A neutral sodium vacancy (V_{Na}) in spinel MoNa2O4 (pure-element reservoirs, 28-atom supercell) was studied in DFT (PBEsol), where its ΔEf equals 5.02 eV.
Within DFT (PBE), a neutral beryllium vacancy (V_{Be}) in BeCdP4Si2 in I-4 (pure-element reservoirs, 32-atom supercell) is found to have a ΔEf of 2.91 eV.
Within PET-OMat-S (machine-learned potential), a neutral ruthenium-on-antimony antisite (Ru_{Sb}) in marcasite-type RuSb2 (supercell of 24 atoms, under antimony-rich conditions) is found to have a ΔEf of 3.65 eV.
A neutral Mg vacancy (site 5 of 6) in Mg6S3SeTe2 in Pmm2 (24-atom cell, from the pure elements) was studied in DFT (PBEsol), where its ΔEf equals 5.40 eV.
Within PBE+D3(BJ), a neutral indium vacancy (V_{In}) in CdGaInO4 in Imma (pure-element reservoirs, 28-atom supercell) (remark: doubtful: it includes the strain energy of another functional's geometry) is found to have a ΔEf of 8.47 eV.
Neutral lithium in an interstitial position (Li_{i}) in As2GeZn in R3m (pure-element reservoirs, 28-atom supercell) was studied in DFT (PBEsol), where its ΔEf equals -0.85 eV.
Within DFT (r2SCAN), a neutral Ge-on-Si antisite in Si4Ge3C in P-42m (under -3% of biaxial strain in the (001) plane, 32-atom cell, from the pure elements) is found to have a ΔEf of 0.29 eV.
A neutral cadmium vacancy (V_{Cd}) in a sheet of Cd2Cl6Hg (pure-element reservoirs, 27-atom supercell) was studied in MACE-MPA-0 (machine-learned potential), where its ΔEf equals 3.43 eV.